Computed values

## Mg2In7 [C2/m], (11-3) surface
r2SCAN results
electron work function: 3.84 eV